formula	system	theory	remark	result
amorphous HfO₂ bearing 6.7 OH groups per square nanometer	C atom (bonded to 3 H and N; one of 2 alike) of intact adsorbed HNMe2, 0.84 nm⁻² coverage	r2SCAN+rVV10	one small patch, and a learned potential made the glass	min. C-H bond distance 1.09 Å; C-H bond length (max) 1.10 Å; C-N bond distance 1.47 Å; z coordinate relative to the highest non-hydrogen atom of the slab without adsorbate -0.2 Å
amorphous SiO₂ bearing 4.1 OH groups per square nanometer	C atom (in a molecule with no bond to the surface; bonded to 2 H, C and Ru; one of 2 alike) of intact adsorbed (2,4-dimethylpentadienyl)(ethylcyclopentadienyl)ruthenium, 0.69 nm⁻² coverage	r2SCAN+rVV10	one small patch, and a learned potential made the glass; the surface is metastable, as it has a lower form	min. C-H bond distance 1.08 Å; C-H bond length (max) 1.09 Å; bond length d(C-C) 1.43 Å; C-Ru bond distance 2.18 Å; z coordinate relative to the highest non-hydrogen atom of the slab without adsorbate 2.2 Å
amorphous Al2O3 with 7.2 OH per nm²	C atom (bonded to 3 H and C; one of 3 alike) of intact adsorbed GaEt3, coverage 0.90 per nm²	r2SCAN+rVV10	one small patch, and a learned potential made the glass; the surface is metastable, as it has a lower form	min. C-H bond distance 1.09 Å; C-H bond length (max) 1.10 Å; bond length d(C-C) 1.54 Å; z coordinate relative to the highest non-hydrogen atom of the slab without adsorbate 1.0 Å
bare Mo(110)	C atom (in C2H5; bonded to 2 H and C, and to 3 Mo of the surface) of the adsorbed product of the step ZnEt2 → ZnEt* + Et*, coverage 0.89 per nm²	r2SCAN+rVV10	the product may have lower forms	min. C-H bond distance 1.12 Å; C-H bond length (max) 1.13 Å; bond length d(C-C) 1.52 Å; minimum C–Mo bond distance to the substrate 2.26 Å; largest C(adsorbate)–Mo(surface) bond distance 2.47 Å; z coordinate relative to the highest non-hydrogen atom of the slab without adsorbate 1.8 Å
bare Ir(111)	C atom (bonded to 2 H, C and Al, and to Ir of the surface) of intact adsorbed AlEt3, coverage 0.98 per nm²	r2SCAN+rVV10	partly dissociated, with a bond stretched by over 18%	min. C-H bond distance 1.10 Å; C-H bond length (max) 1.11 Å; bond length d(C-C) 1.52 Å; C-Al bond distance 2.36 Å; C–Ir bond length to the surface 2.19 Å; z coordinate relative to the highest non-hydrogen atom of the slab without adsorbate 2.3 Å
bare Ru(0001)	C atom (in C8H20N2Si; bonded to 2 H, N and C; one of 4 alike) of reacted SiH2(NEt2)2 (split into C8H20N2Si (on Ru) and 2 × H (on Ru)), coverage 0.63 per nm²	r2SCAN+rVV10	other products may be lower	min. C-H bond distance 1.10 Å; C-H bond length (max) 1.12 Å; C-N bond distance 1.46 Å; bond length d(C-C) 1.52 Å; z coordinate relative to the highest non-hydrogen atom of the slab without adsorbate 3.2 Å
a-Si₃N₄ surface at coverages of 4.3 nm⁻² for NH₂ and 4.3 nm⁻² for NH	C atom (bonded to 3 H and N; one of 8 alike) of intact adsorbed Ti(NMe2)4, 0.86 nm⁻² coverage	r2SCAN+rVV10	one small patch, and a learned potential made the glass; the surface is metastable, as it has a lower form; partly dissociated, with a bond stretched by over 18%; a bond of the surface opens	min. C-H bond distance 1.09 Å; C-H bond length (max) 1.10 Å; C-N bond distance 1.45 Å; z coordinate relative to the highest non-hydrogen atom of the slab without adsorbate 1.4 Å